Simulation summary

| crystal | symmetry | method | remark | energy of mixing from TiTaNi2Al4 and TiTaNi2Si4 in the Pmm2 structure [meV/atom] |
|---|---|---|---|---|
| orthorhombic TiTaNi2AlSi3 | Pmm2, No. 25 | PBEsol | doubtful: the cell and its end members may not have kept one structure | -5.269 |
| orthorhombic TiTaNi2Al2Si2 | Pmm2, No. 25 | HSE06 | doubtful: the cell and its end members may not have kept one structure | 37.24 |